Calculated properties

r2SCAN+rVV10 gives the (11-20) surface of Ni2HfSb (P63/mmc) (no spin) a surface energy of 1.98 J/m2.